First-principles data

DFT-r2SCAN run on AgZn₂BO₄ (No. 121) finished: direction-averaged hole mass mh (harmonic mean) = 1.445 m_e
r2SCAN+D3(BJ) run on indium monosulfide (No. 166), free-standing 2D crystal, N = 2 layers finished: direction-averaged hole mass mh (harmonic mean) = 4.701 m_e
vdW-DF-C09 run on Rb2PdF3Br (Amm2) (remark: doubtful) finished: direction-averaged hole mass mh (harmonic mean) = 2.279 m_e
r2SCAN+rVV10 run on MoWO₄F₄ (No. 12) (remark: doubtful) finished: direction-averaged hole mass mh (harmonic mean) = 1.722 m_e
DFT-r2SCAN run on Fr₂KAlCl₆ (No. 225) (remark: doubtful) finished: direction-averaged hole mass mh (harmonic mean) = 2.546 m_e
DFT-PBEsol run on rubidium orthosilicate (No. 2) finished: direction-averaged hole mass mh (harmonic mean) = 4.293 m_e
r2SCAN+D4 run on FrCuO (Cmcm) finished: direction-averaged hole mass mh (harmonic mean) = 0.771 m_e
DFT-r2SCAN run on Cu₂AgInP₂O₈ (No. 12) (remark: doubtful) finished: direction-averaged hole mass mh (harmonic mean) = 4.781 m_e
DFT-r2SCAN run on Hf₂SnN₄ (No. 63) finished: direction-averaged hole mass mh (harmonic mean) = 0.466 m_e
TASK run on Na2LiLu3Rh3Sb3 (Imm2) finished: direction-averaged hole mass mh (harmonic mean) = 0.139 m_e
DFT-r2SCAN run on Cs₃KH₄S₂Se₂ (No. 1) finished: direction-averaged hole mass mh (harmonic mean) = 1.141 m_e, median energy of optical transitions = 8.225 eV, excess enthalpy over a mechanical mixture of P1̄ Cs₂H₂SSe and P1̄ K₂H₂SSe = 11.96 meV per atom
DFT-r2SCAN run on BaCaAg2SeTeF2 (Imm2) (remark: doubtful) finished: direction-averaged hole mass mh (harmonic mean) = 0.554 m_e
DFT (LDA) run on Hg₂Zn₈S₂Te₅Se₃ (No. 5) finished: direction-averaged hole mass mh (harmonic mean) = 0.162 m_e, excess enthalpy over a mechanical mixture of I4̄m2 HgZn₄SSe₄ and I4̄m2 HgZn₄STe₄ = 11.36 meV per atom
LMBJ run on AgZnPSO3 (P1) (remark: doubtful) finished: direction-averaged hole mass mh (harmonic mean) = 2.610 m_e
DFT (LDA) run on Bi₃Sb₃S₄Te₅ (No. 1), free-standing 2D crystal, 1L finished: direction-averaged hole mass mh (harmonic mean) = 0.330 m_e
DFT-PBEsol run on MnZnGa4O8 (F-43m) (remark: doubtful) finished: direction-averaged hole mass mh (harmonic mean) = 3.552 m_e
DFT (LDA) run on SrUO4 (R-3m) (remark: doubtful) finished: direction-averaged hole mass mh (harmonic mean) = 1.426 m_e
DFT-PBEsol run on BeCu₂I₄ (No. 121) finished: direction-averaged hole mass mh (harmonic mean) = 0.584 m_e, Hill shear modulus = 14.74 GPa, Hill Young's modulus EH = 37.55 GPa, C11 = 39.81 GPa, C12 = 17.30 GPa
r2SCAN+rVV10 run on zinc indium selenide (No. 156) finished: direction-averaged hole mass mh (harmonic mean) = 0.214 m_e
optB88-vdW run on ε-indium monoselenide, free-standing 2D crystal, N = 3 layers finished: direction-averaged hole mass mh (harmonic mean) = 2.172 m_e
DFT (LDA) run on Na₃Ba₂CaSb₂Bi (No. 38) finished: direction-averaged hole mass mh (harmonic mean) = 0.217 m_e
DFT-r2SCAN run on CaScCuSe₃ (No. 11) finished: direction-averaged hole mass mh (harmonic mean) = 0.695 m_e
DFT-PBEsol run on K₂Pb₂AsSb (No. 156) finished: direction-averaged hole mass mh (harmonic mean) = 0.372 m_e, Hill shear modulus = 12.05 GPa, Hill Young's modulus EH = 30.44 GPa, C11 = 42.23 GPa, C12 = 15.47 GPa
GFN1-xTB (tight binding) run on SiGeC₂ (No. 8) finished: direction-averaged hole mass mh (harmonic mean) = 0.863 m_e